When C₂₀H₃₆I₂N₄NiO₂ (P-1, triclinic) is calculated with r²SCAN+rVV10, the volume per atom is 9 A^3/atom.
We ran DFT (r2SCAN) on MgZrNiRh (F-43m, cubic) and found that its modulus of rigidity (G) is 27.9 GPa, its tensile modulus is 78.6 GPa, its ν is 0.41, its density is 7.34 g/cc, its modulus of hydrostatic compression is 144 GPa and its universal elastic anisotropy index is 12.
When Sn₂IF₃ (Cmcm, orthorhombic) is calculated with r²SCAN with spin–orbit coupling, the hole-band spin splitting is 0.00 meV, the valence-band linear Rashba/Dresselhaus spin-splitting coefficient is 0.00 eV Å, the magnitude of the conduction-band spin splitting is 0.00 meV and the conduction-band spin-splitting coefficient α is 0.00 eV Å.
When maricite-type NaFePO₄ is calculated with r²SCAN+U shifted to the HSE06 gap, the direct absorption edge (α = 1 μm⁻¹) is 4.24 eV, the calculated absorption onset relative to the band gap is 0.04 eV, the direct absorption edge (α = 10 μm⁻¹) is 5.69 eV, the α_dir(589 nm) is 0.00 per μm and the ideal solar conversion efficiency of a 0.5 micron thick PV cell without phonon-assisted absorption is 0.0 %.
We ran DFT (r2SCAN) on BaCuP (P6₃/mmc, hexagonal) and found that its opaque-surface solar absorptance α_sol is 63 %, its luminous transmittance of a 10 nm thick film is 34 %, its width of the hyperbolic frequency range is 0.00 eV and its avg. Im ε_inter for λ from 800 to 2500 nm is 1.0.
When La2Co3IrSi4 (P-4m2) is calculated with DFT (r2SCAN), the elastic tensor component C11 is 255 GPa, the elastic tensor component C12 is 77.6 GPa, the elastic tensor component C13 is 86.0 GPa, the elastic tensor component C33 is 150 GPa, the elastic tensor component C44 is 107 GPa and the elastic tensor component C66 is 105 GPa.
When Ta₂NiRu (I4/mmm, tetragonal) is calculated with DFT (r2SCAN), the ω_p is 5.59 eV, the rms Fermi velocity ⟨v_F²⟩^(1/2) is 5.34 ×10⁵ m/s, the ρ·λ is 9.02 ×10⁻¹⁶ Ω m², the lowest plasma frequency ω_p is 4.17 eV, the maximum plasma frequency is 6.17 eV and the resistivity–mean free path product along the best axis is 7.38 ×10⁻¹⁶ Ω m².
When ZrNi₂Pt (I-4m2, tetragonal) is calculated with DFT (r2SCAN), the volume per atom is 14 A^3/atom.
We ran DFT (r2SCAN) on RhSn4 (P3121) and found that its bulk modulus B_0 is 80 GPa.
We ran DFT (r2SCAN) on Ba3Ga2Sn4 (C2/m) and found that its ω_p is 1.31 eV, its rms Fermi velocity ⟨v_F²⟩^(1/2) is 4.14 ×10⁵ m/s, its ρ·λ is 123 ×10⁻¹⁶ Ω m², its lowest plasma frequency ω_p is 1.16 eV, its maximum plasma frequency is 1.39 eV and its resistivity–mean free path product along the best axis is 108 ×10⁻¹⁶ Ω m².
We ran DFT (r2SCAN) on CeTaO₄Br (C2/m, monoclinic) and found that its calculated direct gap E_g^dir is 0.82 eV and its calculated band gap including spin-orbit coupling is 0.67 eV.
We ran r²SCAN+U on SrCa₅Mn₄Ga₂O₁₆ (Pm, monoclinic) and found that its O 2p electron count per atom (filled states) is 5.1 and its barycentre of the filled part of the O 2p band referenced to the Fermi energy is -3.49 eV.